According to DFT (LDA), TaSe2 (R-3m, No. 166) has a mean density of states in a window of roughly ±0.2 eV centred on EF of 0.511 states/eV per atom and a mean Fermi velocity ⟨vF⟩ of 5.523 10⁵ m/s.

According to DFT (PBEsol), MoC (P63/mmc, No. 194) (on the lattice of MoN) has a mean density of states in a window of roughly ±0.2 eV centred on EF of 0.353 states/eV per atom and a mean Fermi velocity ⟨vF⟩ of 3.751 10⁵ m/s.

According to DFT (r2SCAN), NdGeSi (Imma, No. 74) (-4.5% biaxial strain in the (001) plane) (remark: doubtful) has a mean density of states in a window of roughly ±0.2 eV centred on EF of 0.670 states/eV per atom and a spin polarisation of the electronic states near the Fermi level of 41.61 %.

According to DFT (PBEsol), Ag2CuAl (P3m1) (at 2.5 GPa) (remark: doubtful: the k-mesh, or the interpolation on it, may be too coarse) has a mean density of states in a window of roughly ±0.2 eV centred on EF of 0.199 states/eV per atom and a mean Fermi velocity ⟨vF⟩ of 10.42 10⁵ m/s.